DFT results

Calculations on OsHfBa2O6 (Fm-3m) with GGA-PBEsol yield a formation energy of -2.63 eV per atom.
With GGA-PBEsol, we obtain for Nb4Ge3 (I-43d) a formation energy of -0.43 eV per atom.
With r2SCANh, we obtain for Al15AuCu8Ag8S32 (P-4) a formation energy of -0.88 eV per atom.
With r2SCAN+rVV10, we obtain for Cs6C32Te9 (Imm2) a formation energy of -0.25 eV per atom.
With r²SCAN, we obtain for CsPt4 (P63/mmc) a formation energy of -0.04 eV per atom.
With r2SCAN+rVV10, we obtain for NpTe3 (P21/m) a formation energy of -0.83 eV per atom.
With r2SCAN+rVV10, we obtain for CsCuSnS3 (P-4m2) a formation energy of -0.79 eV per atom.
With r²SCAN, we obtain for Ba2SbN3 (Cmc21) a formation energy of -0.42 eV per atom.